First-principles data

[r2SCAN meta-GGA] YRh2In [Fm-3m]: imaginary part of the dielectric constant due to interband transitions at 3 eV = 12, imaginary part of the dielectric constant due to interband transitions at 5 eV = 6.9
[r2SCAN meta-GGA] TlBiMg2O6 [R3]: electron DOS effective mass = 0.31 m₀, conduction-band effective DOS at 300 K = 4.3e+18 per cm³, gap to the next-higher conduction band = 2.81 eV, effective mass of holes = 3.3 m₀, hole DOS effective mass = 6.1 m₀, effective DOS Nv (T = 300 K) = 3.7e+20 per cm³
[r2SCAN meta-GGA] NbRu2Pd [P4/mmm], Mössbauer hyperfine parameters of 99Ru: δIS (Ru, rel. to Ru metal) = -0.05 mm/s, ruthenium nuclear quadrupole coupling e²Qq = -0.12 mm/s, principal component of the electric field gradient at the ruthenium site = -1.59 ×10²¹ V/m², (Vxx − Vyy)/Vzz at the Ru site = 0.32
[r²SCAN+U shifted to the HSE06 gap] K2FeP2O7 [P-421m]: refractive index n (λ → ∞) = 1.57, ε_inf = 2.45, index of refraction n for 589 nm light = 1.58, birefringence Δn at long wavelengths = 0.011, Δn(589 nm) = 0.011, Abbe coefficient = 62
[r2SCAN meta-GGA] CaAuZnSi2 [I-4m2]: principal component of the electric field gradient at the calcium site = 0.40 ×10²¹ V/m², (Vxx − Vyy)/Vzz at the Ca site = 0.00, magnitude of e²qQ/h at the Ca site = 0.397 MHz, highest pure quadrupole resonance frequency of calcium = 0.085 MHz, principal component of the electric field gradient at the zinc site = -3.35 ×10²¹ V/m², (Vxx − Vyy)/Vzz at the Zn site = 0.00
[r2SCAN meta-GGA] Ru2CrGa [Fm-3m]: plasma energy ħω_p = 3.23 eV, Fermi velocity vF (rms) = 1.80 ×10⁵ m/s, ρ0 × λ = 10.5 ×10⁻¹⁶ Ω m²
[r2SCAN meta-GGA] TaWFe4 [F-43m]: spectral position of the reflectivity minimum = 700 nm, reflectance at the dip minimum = 56 %
[r²SCAN+U] CuCoV2O7 [P1]: elastic stiffness constant C24 = -3.1 GPa, elastic stiffness constant C25 = 18.1 GPa, elastic stiffness constant C26 = 21.7 GPa, elastic stiffness constant C34 = -14.8 GPa, elastic stiffness constant C35 = 36.0 GPa, elastic stiffness constant C36 = 6.5 GPa